Simulation summary

lutetium bismuth oxide (LuBiO4) (space group I41/amd) was studied in r2SCAN+rVV10, where its net magnetization equals 0.0 Bohr magnetons per atom.
Within DFT-r2SCAN, scandium gallium aluminum oxide (Sc2GaAlO6) (space group P21/c) is found to have a net magnetization of 0.0 Bohr magnetons per atom.
Within DFT-HSE06, Mg5Zn5Te6Se4 (space group P-4m2) is found to have a net magnetization of 0.0 Bohr magnetons per atom.
Cs2CaP2S6 (space group P21/c) was studied in r2SCAN+rVV10, where its net magnetization equals 0.0 Bohr magnetons per atom.